DFT results

rhombohedral PbB2SnO6 in R-3, No. 148 by DFT (PBEsol) => formation energy -2.02 eV/atom
ZnSbAs2 in Cm by PET-OMAD-S (machine-learned potential) => formation energy 0.03 eV/atom
tetragonal SrRhNiGa2 in I-4m2, No. 119 by TM => formation energy -0.49 eV/atom
trigonal SnMgTe2 in P3m1, No. 156 by rVV10 => formation energy -0.45 eV/atom
monoclinic BaSrCa2O8 in C2/m, No. 12 by SevenNet-l3i5 (machine-learned potential) (remark: doubtful: it relaxed to a cell whose proportions differ from the given one's by over 8%) => formation energy -1.87 eV/atom
trigonal CaZn2S2Te in P3m1, No. 156 by mBEEF => formation energy -1.08 eV/atom
hexagonal Ag3B in P6_322, No. 182 by DFT (PBEsol) => formation energy 0.47 eV/atom
Sr2Cd4AlInSi2 in C2 by hybrid DFT (HSE06) => formation energy -0.26 eV/atom